DFT results

Crystal	Space group	Theory	Result
Mg2Pt2Zn	Immm	DFT (r2SCAN)	product of resistivity and electron mean free path along the least favourable axis 17.3 ×10⁻¹⁶ Ω m²
orthorhombic FeNi5Pt6 intermetallic	#71	DFT (r2SCAN)	product of resistivity and electron mean free path along the least favourable axis 9.80 ×10⁻¹⁶ Ω m²; spin polarization of the current 56 %